Simulation summary

Q: What does N12 give for CoNiCu3 in Cm?
A: The magnetic moment is 0.29 Bohr magnetons per atom.

Task: estimate the r2SCAN+SOC result for the (010) surface of PtPd5 in C2/m (4.1 Å film).
Answer: workfunction 4.61 eV

Q: What does DFT-LDA give for the point defect Cd_In (8-fold site) in Ca3Zn8In3 in #12 (sublattice concentration 1/6) (remark: doubtful: it includes the strain energy of another functional's geometry)?
A: The ΔE_sub is 0.11 eV.

Q: What does GGA-PBEsol give for the point defect Zn_Ga (site 1 of 2) in InGa3Al2As6 in #5 (sublattice concentration 1/12) (remark: doubtful)?
A: The ΔE_sub is 0.66 eV.

Q: What does HSE give for K2NaNbSe4(100) surface in #121 (15.9 Å thin film) (remark: doubtful: the cells may differ in a second way, such as a distortion that only some of them made, so their differences needn't come from the stated change)?
A: The electron affinity is 3.72 eV.

Q: What does HSE give for K2NiF6 in #225?
A: The calculated widest gap in the density of states around E_F is 4.751 eV and the calculated E_gap (HOMO-LUMO) is 4.751 eV.

Q: What does r2SCAN+D3(BJ)-ATM give for the point defect Si_Au in delta-AuSn (sublattice concentration 1/16)?
A: The ΔE_sub is 1.17 eV.

Q: What does GGA-PBEsol give for the neutral point defect Al_In (site 2 of 5) in In5AlN6 in #156 (supercell size: 36 atoms, reference: pure elements)?
A: The E_form is -2.77 eV.

Task: estimate the AM05 result for a neutral Ba vacancy (3-fold site) in Ba9In4 in P-1 (26-atom cell).
Answer: near-Fermi-level density of states (DOS, window half-width ≈ 0.4 eV) 1.099 states/eV per atom

Task: estimate the HSE result for La2Pd2O5 in #84.
Answer: calculated widest gap in the density of states around E_F 2.898 eV and calculated E_gap (HOMO-LUMO) 2.898 eV

Q: What does r²SCAN give for BaCdBiF in #129?
A: The enthalpy of formation is -1.94 eV per atom.

Q: What does r²SCAN give for CsRb3Sc4S8 in #160?
A: The volume is 24.9 A^3/atom.